Crystal; Symmetry; System; Method; Remark; Result
B6P5As; Cm, no. 8; -; GFN1-xTB (tight binding); without LO-TO splitting; highest-frequency Γ mode without LO–TO splitting 774 cm⁻¹
GeSi3O8; C2; +1.5% biaxial strain in the (001) plane; PBE+D3(BJ); -; calculated E_gap 4.37 eV
CaV2O6; C2/m; +0.5% uniaxial strain along [001]; SevenNet-l3i5 (machine-learned potential); -; cell volume per atom 15.6 Å^3/atom
W3Nb3C2N4; Cm, no. 8; +2.25% biaxial strain in the (001) plane; RPBE; -; density of states N(E) averaged over approximately EF ± 0.4 eV 0.189 states/eV per atom
InNa3F6; Fm-3m, no. 225; at 10 GPa; LDA; -; calculated minimum direct band gap 5.204 eV
Ga2PAs; Pmn21; +2% biaxial strain in the (001) plane; r²SCAN; -; static εr 12.8
AsPTe3; C2/m, no. 12; -; PBE+D3(BJ); -; "G_Hill 26.62 GPa; Young's modulus (Voigt–Reuss–Hill average) 63.91 GPa; ν_VRH 0.200"
ReCs2Cl6; Fm-3m, no. 225; -; PBEsol; -; average electron effective mass 1.70 mₑ